According to r2SCAN, Pt3Pd (space group #139) has a near-Fermi-level density of states (DOS, window half-width ≈ 0.2 eV) of 1.736 states/eV per atom and a Fermi velocity averaged over the Fermi surface of 3.177 10⁵ m/s.

According to HSE12s, Hf2SSe2Te (space group #156) has a near-Fermi-level density of states (DOS, window half-width ≈ 0.2 eV) of 0.111 states/eV per atom.